Simulation summary

At the HSE06 on r2SCAN geometries level, an O atom (bonded to 1 In, 1 Ga and 1 Zn; 3.94 Å from the defect) at interstitial H (charge -1; as H on metal; nearest metals Ga at 1.6 Å, Zn at 1.7 Å, In at 3.3 Å, Ga at 3.4 Å and In at 3.4 Å) in low-density non-crystalline InGaZnO4 (mass density 5.24 g/cm³) (remark: such values missed their lab check; a learned potential made the glass; usually not the lowest form at this charge) shows a ¹⁷O C_Q of 5.01 MHz.

At the r2SCAN+rVV10 on rev-vdW-DF2 geometries level, an ordered monolayer of the phosphonic acid C8H19O3P (R-PO(OH)2 → RPO3H* + ½ H2, R = octyl) on bare Cu(111) substrate (remark: this kind of calculation missed its lab check) shows a packing density with the lowest energy per molecule among 3.64, 4.55 and 5.21 of 3.64 molecules/nm².

According to r2SCAN+rVV10, initially bare monoclinic HfO2(-111), after replacing 1.5 O per nm² by 2 F each (1.31 nm² cell) (remark: from a provisional projection) has a ⟨ICOHP⟩ of intact Hf–O back bonds, before modification, surface Hf sites taking up 1 added F of -4.35 eV and a final-state average ICOHP of the unbroken back bonds to O of surface Hf atoms having 1 added F neighbours of -4.44 eV.

At the DFT (r2SCAN) level, the N_O–Al_Si center in α-quartz SiO2 (P3221, No. 154) (charge 0, C1 symmetry, atom: the defect's Al, with 3 O and 1 N as neighbours) shows a largest wavenumber from the one-atom partial Hessian (rest of the lattice frozen) of 633 cm^-1, a ν̃_E (intermediate-stiffness axis, all other atoms fixed) of 598 cm^-1 and an Einstein-oscillator wavenumber ν̃_E for one atom vibrating along its axis of smallest force constant in an otherwise rigid lattice of 401 cm^-1.

According to HISS, the N_i–S_Si center in diamond cubic Si (net spin 0 μB at charge +1 and 1 μB at charge 0) (remark: depends on the cell's size) has a ΔQ (+1/0) of 0.52 amu^½ Å and a largest shift in atomic position between the relaxed +1 and 0 charge states of 0.03 Å.

At the PBEsol ΔSCF on r2SCAN+rVV10 geometries level, a Zn atom (in C2H5Zn; bonded to C, and to 3 Rh of the surface) of the adsorbed product of the step ZnEt2 → ZnEt* + Et* on adsorbate-free Rh(111) (coverage 1.01 per nm²) (remark: its lab check passed, but had no case like this; its calibration, in a metal, may not carry over; the product may have lower forms) shows a BE(Zn 2p3/2) relative to the Fermi edge with single-line experimental calibration of 1020.75 eV.

According to r2SCAN ΔSCF on r2SCAN+rVV10 geometries, a surface Ru atom (bonded to 9 Ru, and to I and Hf of the adsorbate; 1.1 Å below the adsorbate-free surface's top heavy atom; one of 2 alike) beside intact adsorbed HfI4 on 0.25 ML O(hcp)/Ru(0001)-(2×2) (coverage 0.99 per nm²) (remark: its lab check passed, but had no case like this; partly dissociated, with a bond stretched by over 18%; a bond of the surface opens) has a BE(Ru 3d5/2) relative to the Fermi edge with single-line experimental calibration of 279.71 eV, a Ru 3d5/2 relative binding energy (substrate line set to zero) of -0.28 eV, an initial-state part of BE(Ru 3d5/2) − BE(substrate Ru 3d5/2) of -0.25 eV and a ΔBE_final(Ru 3d5/2) vs. substrate peak of -0.03 eV.

At the r2SCAN+rVV10 level, the reaction MoCl5 → MoCl4* + Cl* at a full inhibitor layer of butylsilane (bound by SiH3(nBu) + H* → SiC4H11* + H2; 2.7 per nm²), less one molecule per cell, on a-Al2O3 (7.2 OH/nm²) (1.11 nm² cell) (remark: not checked against measurements; in the adsorbed product the ligand only bridges to the surface; one patch of a glass that a learned potential made; the slab has a lower form) shows a reaction energy from the separated reactants to the adsorbed products of -1.12 eV.